Simulation summary

Ruddlesden-Popper Sr2TiO4 [I4/mmm], Cu substituting for Ti, 1 in 5 by DFT-r2SCAN -> net spin moment of the cell 1 μB, largest spin moment on one atom 0.372 μB
Co4NiMn5 [P4/mmm] by MEAM (force field) -> volume 11.4 Å³ per atom